PBEsol run on Si(100)-(2×1):H with one H bonded to each Si of every dimer, band of the wag of CH2 bonded to C and Si (mixed with the rock of CH3 bonded to C; one mode per cell) at the reacting site after the step Si-H* + Si(nPr)(OMe)3 → Si-Si(nPr)(OMe)2* + MeOH, lateral cell size 1.2 nm² (remark: not checked against measurements; the product may have lower forms) finished: IR intensity per cell from the dynamic dipole normal to the surface = 0.3 km/mol
r2SCAN+rVV10 run on OH-terminated α-cristobalite SiO2(101) with 4.9 single Si-OH groups per nm², band of the antisymmetric C-H stretch of CH2 bonded to C and Si (mixed with the antisymmetric C-H stretch of CH2 bonded to two C; one mode per cell) at the reacting site after the step O-H* + Si(nPr)(OMe)3 → O-Si(nPr)(OMe)2* + MeOH, lateral cell size 1.6 nm² (remark: not checked against measurements; the product may have lower forms) finished: IR intensity per cell from the dynamic dipole normal to the surface = 0.0 km/mol
PBEsol run on β-Si3N4(0001) with 6.0 NH2/nm² and 6.0 NH/nm², band of the wag of NH2 bonded to N (mixed with the N-N stretch of NH2 bonded to N; one mode per cell) at the reacting site after the step N-MoF5* + N2H4 → N-MoF4(NHNH2)* + HF (earlier: MoF6 binds at N-H and loses F as HF; one surface proton had also moved), lateral cell size 1.5 nm² (remark: not checked against measurements; the product may have lower forms) finished: IR intensity per cell from the dynamic dipole normal to the surface = 96 km/mol